Calculated properties

Cu<sub>2</sub>Co<sub>5</sub>(11-20) surface in R-3m (3.7 Å thin film) was studied in r2SCAN, where its specific surface energy equals 2.4 J m⁻².
The (010) surface of VMo3 in Immm (4.4 Å film) was studied in HSE12s, where its DOS near E<sub>F</sub> (about ±0.2 eV) equals 1.057 states/eV per atom.
A neutral vacancy on the rhodium sublattice in NiRh<sub>2</sub>ScB in P4/mmm (30 atoms per supercell) was studied in optB88-vdW, where its DOS near E<sub>F</sub> (about ±0.4 eV) equals 0.268 states/eV per atom.
Within r2SCAN+D4, CaBaAs<sub>2</sub>(11-20) surface in P-6m2 (7.1 Å thin film) (remark: doubtful: the cells may differ in a second way, such as a distortion that only some of them made, so their differences needn't come from the stated change) is found to have an E<sub>vac</sub> − E<sub>F</sub> of 2.7 eV.
Within r2SCAN, In<sub>3</sub>Ti<sub>2</sub> in P4/m is found to have a unit-cell edge length a of 6.765 Å and a unit-cell edge length c of 4.313 Å.
SnInSr<sub>2</sub>(1 0 0) surface in P2<sub>1</sub>/m (18.7 Å thin film) was studied in OFR2 (remark: doubtful: it includes the strain energy of another functional's geometry), where its specific surface energy equals 0.7 J m⁻².
ZnIn6SiN8 in P-42m was studied in r2SCAN, where its unit-cell edge length a equals 4.836 Å and its unit-cell edge length c equals 9.683 Å.
Neutral antisite arsenic on the indium sublattice in Ga<sub>3</sub>In<sub>2</sub>As<sub>4</sub>Sb in I-4m2 (30 atoms per supercell) was studied in HSE06, where its calculated widest gap in the density of states around E<sub>F</sub> equals 0.506 eV and its calculated energy separation between the highest filled and lowest empty states equals 0.506 eV.
Within rev-vdW-DF2, a substitutional lead impurity at the tin site (site 2 of 2) in Sn<sub>4</sub>MgTe<sub>5</sub> in C2/m (substitution level 1/12) (remark: doubtful: it includes the strain energy of another functional's geometry) is found to have a substitution energy E<sub>sub</sub> of -0.3 eV.
Within HSE06, the (100) surface of YFePdSi2 in I-4m2 (5.9 Å film) (remark: doubtful) is found to have a magnetic moment per atom of 0.6 μB/atom.
cubic LaAlO3 in Pm-3m was studied in HSE06, where its average electron effective mass equals 0.45 m₀.
Within r2SCAN+rVV10, NbMoSe3Te in P-3m1 is found to have a DOS near E<sub>F</sub> (about ±0.4 eV) of 0.422 states/eV per atom.
Al<sub>2</sub>Ga<sub>3</sub>P<sub>2</sub>As<sub>3</sub> in C2 was studied in LDA, where its G<sub>VRH</sub> equals 47.83 GPa, its E<sub>Hill</sub> equals 119.7 GPa, its Poisson's ratio (Voigt–Reuss–Hill average) equals 0.251 and its Vickers hardness predicted by an empirical model equals 7.223 GPa.
A (010) film of LaYIrGa (about 10 Å thick (on the ordered crystal's own axes), with Sn for the outermost Ga) was studied in HSE06, where its calculated bandgap equals 0.0 eV.
Within HISS, Ni<sub>2</sub>WTiSi<sub>2</sub>(0 1 0) surface in P2<sub>1</sub>/m (7.2 Å thin film) is found to have a calculated bandgap of 0.0 eV.
Within HSE06, SnS2 in Fd-3m is found to have a calculated bandgap of 2.2 eV. Experiment gives SnS2 (P-3m1) a band gap of 2.21 eV (single crystal, grown by chemical vapor transport).